Simulation summary

Compound; Symmetry; Functional; Result
Cu2ZnO2; I4/mmm; r²SCAN; "Fröhlich electron–LO-phonon coupling constant α for the conduction band 0.85; E_b of the large electron polaron 43.7 meV; effective mass of the large electron polaron 0.940 m₀; Fröhlich coupling constant for holes 2.22; binding energy of the large hole polaron 116.7 meV; large-polaron mass m_pol (holes) 12.571 m₀"
RbSr2BiO5; Immm; r²SCAN; "Fröhlich electron–LO-phonon coupling constant α for the conduction band 2.55; E_b of the large electron polaron 128.4 meV; effective mass of the large electron polaron 1.003 m₀; ⟨ħω_LO⟩ 49 meV; high-frequency dielectric constant ε_∞ used in the polaron model 3.75; static dielectric constant ε_0 in the Fröhlich polaron model 13.1"
AgHg2PO4; Pbam; r²SCAN; "Fröhlich electron–LO-phonon coupling constant α for the conduction band 1.64; E_b of the large electron polaron 63.2 meV; effective mass of the large electron polaron 0.491 m₀; Fröhlich coupling constant for holes 2.10; binding energy of the large hole polaron 81.7 meV; large-polaron mass m_pol (holes) 0.913 m₀"